{"compound": "TiP4O12", "space_group": "No. 15", "method": "r²SCAN shifted to the HSE06 gap", "absorption threshold for vertical transitions at α = 1 μm⁻¹ [eV]": 4.30, "calculated absorption onset energy minus bandgap [eV]": 0.11, "absorption threshold for vertical transitions at α = 10 μm⁻¹ [eV]": 4.53, "linear absorption coefficient (direct transitions, 589 nm) [per μm]": 0.00, "ideal solar cell efficiency for a 0.5 μm thick absorber with direct absorption only [%]": 0.0}
{"compound": "Tl3IrF6", "space_group": "No. 71", "method": "r²SCAN shifted to the HSE06 gap + SOC", "absorption threshold for vertical transitions at α = 1 μm⁻¹ [eV]": 2.92, "calculated absorption onset energy minus bandgap [eV]": 0.11, "absorption threshold for vertical transitions at α = 10 μm⁻¹ [eV]": 5.71, "linear absorption coefficient (direct transitions, 589 nm) [per μm]": 0.00, "ideal solar cell efficiency for a 0.5 μm thick absorber with direct absorption only [%]": 5.3}
{"compound": "Sr2Ta2O7 (strontium pyrotantalate)", "space_group": "No. 36", "method": "r²SCAN shifted to the HSE06 gap", "absorption threshold for vertical transitions at α = 1 μm⁻¹ [eV]": 5.15, "calculated absorption onset energy minus bandgap [eV]": 0.66, "absorption threshold for vertical transitions at α = 10 μm⁻¹ [eV]": 5.51, "linear absorption coefficient (direct transitions, 589 nm) [per μm]": 0.00, "ideal solar cell efficiency for a 0.5 μm thick absorber with direct absorption only [%]": 0.0}
{"compound": "CsBCl4", "space_group": "P42/nmc", "method": "r²SCAN+rVV10 shifted to the HSE06 gap", "absorption threshold for vertical transitions at α = 1 μm⁻¹ [eV]": 7.45, "calculated absorption onset energy minus bandgap [eV]": 0.69, "absorption threshold for vertical transitions at α = 10 μm⁻¹ [eV]": 8.12, "linear absorption coefficient (direct transitions, 589 nm) [per μm]": 0.00, "ideal solar cell efficiency for a 0.5 μm thick absorber with direct absorption only [%]": 0.0}
{"compound": "NaAlF4", "space_group": "P21/c", "method": "r²SCAN shifted to the HSE06 gap", "absorption threshold for vertical transitions at α = 1 μm⁻¹ [eV]": 9.48, "calculated absorption onset energy minus bandgap [eV]": 0.08, "absorption threshold for vertical transitions at α = 10 μm⁻¹ [eV]": 10.55, "linear absorption coefficient (direct transitions, 589 nm) [per μm]": 0.00, "ideal solar cell efficiency for a 0.5 μm thick absorber with direct absorption only [%]": 0.0}
{"compound": "Na3SmDy2S6", "space_group": "C2/m", "method": "r²SCAN shifted to the HSE06 gap", "remark": "4f levels left out", "absorption threshold for vertical transitions at α = 1 μm⁻¹ [eV]": 3.92, "calculated absorption onset energy minus bandgap [eV]": 0.76, "absorption threshold for vertical transitions at α = 10 μm⁻¹ [eV]": 3.98, "linear absorption coefficient (direct transitions, 589 nm) [per μm]": 0.00, "ideal solar cell efficiency for a 0.5 μm thick absorber with direct absorption only [%]": 0.1}
{"compound": "C26H24CuN6O6", "space_group": "No. 2", "method": "r²SCAN+rVV10 shifted to the HSE06 gap", "absorption threshold for vertical transitions at α = 1 μm⁻¹ [eV]": 4.60, "calculated absorption onset energy minus bandgap [eV]": 0.84, "absorption threshold for vertical transitions at α = 10 μm⁻¹ [eV]": 4.98, "linear absorption coefficient (direct transitions, 589 nm) [per μm]": 0.00, "ideal solar cell efficiency for a 0.5 μm thick absorber with direct absorption only [%]": 0.1}
{"compound": "C6H6OS4", "space_group": "No. 9", "method": "r²SCAN+rVV10 shifted to the HSE06 gap", "absorption threshold for vertical transitions at α = 1 μm⁻¹ [eV]": 3.90, "calculated absorption onset energy minus bandgap [eV]": 0.22, "absorption threshold for vertical transitions at α = 10 μm⁻¹ [eV]": 4.12, "linear absorption coefficient (direct transitions, 589 nm) [per μm]": 0.00, "ideal solar cell efficiency for a 0.5 μm thick absorber with direct absorption only [%]": 0.1}